| Crystal | Space group | System | Theory | Remark | Result |
|---|---|---|---|---|---|
| SiO2(101) (α-cristobalite, 4.9 F nm⁻²) | - | N atom (bonded to H and 2 C, and to Si of the surface) of intact adsorbed HNMe2, θ = 0.61 nm⁻² | HSE06 ΔSCF on r2SCAN+rVV10 geometries | not checked against measurements | core-level N 1s binding-energy shift (relative to N bonded to H and 2 C in gaseous HNMe2) 2.18 eV |
| reaction Zn(C2H5)(hfac)* → Zn(hfac)* + C2H5* on Rh(111) | - | hfac: hexafluoroacetylacetonate | rev-vdW-DF2 | this method puts whole depositions too far uphill | reaction energy for separately adsorbed reactants and products -0.10 eV |
| vacancy-compensated Ca-doped Pca2₁ HfO2, Ca on 3.12% of cation sites and vacancies on 1.56% of O sites | - | fully relaxed, one Hf31CaO63 SQS, lowest unconstrained polarization switching pathway found for 32 f.u. | PBEsol | not checked against measurements | polarization switching barrier 55.0 meV per formula unit |
| 3-atom W cluster on θ-TaN(0001) with a full layer of NH in the sites of the next N | - | lowest-energy flat-lying configuration | PBEsol | an idealized termination | shortest W-W distance in the cluster 2.29 Å; distance to the nearest surface N atom 2.03 Å; total Bader charge of the cluster 1.58 e; net spin magnetization of the cluster by Hirshfeld partitioning 1.8 μ_B; energy to detach the cluster from the support with its shape held frozen (positive if bound) 3.87 eV |
| InGaZnO4 | P2/m | vacancy of Ga, with its cations ordered, net spin 1 μB at charge -2 and 0 μB at charge -3 | HSE06 + one-dimensional multiphonon theory | one charge is never the lowest (negative U); the same atoms are lower as another defect; the carrier changes its orbital on the way; other routes probably dominate; such values missed their lab check badly, and real capture can be far faster | direct multiphonon electron capture cross-section at 300 K, charge state -2 3.6e-20 cm²; direct multiphonon electron capture cross-section at 150 K, charge state -2 6.7e-21 cm²; direct multiphonon electron capture cross-section at 450 K, charge state -2 7e-20 cm²; C_n (300 K, direct multiphonon capture, defect charge q = -2 before capture) 8.3e-13 cm³/s; activation energy of the electron capture cross-section near 300 K, charge state -2 0.05 eV |
| Ge | #227 | substitutional Cu on the Ge site at the 30° Shockley partial dislocation, Burgers vector 1/6⟨112⟩, line along ⟨110⟩, glide plane (111), core structure: glide set, with its core atoms paired along the line, one defect per 16.1 Å of line | HSE06 on r2SCAN geometries | not checked against measurements; an electronic state is unsure | thermodynamically stable defect charge state at the core, midgap Fermi level -1 e; ground-state charge of the defect in bulk material away from the dislocation, E_F at the middle of the band gap -2 e; (+1/0) transition level above the bulk valence band maximum for the defect in bulk material 0.02 eV; (0/-1) transition level above the bulk valence band maximum for the defect in bulk material 0.10 eV; (-1/-2) transition level above the bulk valence band maximum for the defect in bulk material 0.36 eV; (-2/-3) transition level above the bulk valence band maximum for the defect in bulk material 0.55 eV |
| the aqueous cleavage of the Si-Ge bond of SiF3-GeH3 (a cluster model of SiGe) by HF2⁻ | - | 3 further explicit waters, etchant at 1 mol/L, associative path | PBE0-D3(BJ)/SMD//B3LYP-D4 | this method missed its lab check; ωB97M-V's barriers for Ge and SiGe are far above those from measured etch rates | overall free-energy barrier ΔG‡ (25 °C, largest climb from the reactants or any earlier minimum) 44.7 kJ/mol; log10 k (Eyring, per bond, k in s⁻¹, 25 °C, 1 M etchant) 5.0 |
| Ge-Ge bond cleavage by F⁻ in the germanium cluster model GeH2(GeH3)-GeH3 in water | - | 3 extra explicit H2O, [etchant] = 1 M, direct route, no adduct | ωB97M-V/SMD//B3LYP-D4 | this method missed its lab check; the change with temperature is unreliable; ωB97M-V's barriers for Ge and SiGe are far above those from measured etch rates | overall free-energy barrier ΔG‡ (80 °C, largest climb from the reactants or any earlier minimum) 168.9 kJ/mol; log10 k (Eyring, per bond, k in s⁻¹, 80 °C, 1 M etchant) -12.1 |